DFT results

Task: estimate the PET-OMAD-S (machine-learned potential) result for TiIrRhPt (Pmmm) (+3% uniaxial strain along [100]).
Answer: lowest Γ-point phonon frequency excluding acoustic modes (imaginary reported as negative) 129.7 cm-1

Q: What does r²SCAN give for Mg6SiO8 (Fm-3m)?
A: The electron effective mass is 0.39 m_0.

Q: What does HSE give for CdMgPtSb (F-43m)?
A: The average DOS within approximately ±0.2 eV of the Fermi level is 0.498 states/eV per atom and the avg. Fermi velocity vF is 7.803 10⁵ m/s.

Task: estimate the MS1 result for RbNaCd2P2 (P4mm) (remark: doubtful).
Answer: mh* (harmonic average over directions) 0.567 m_0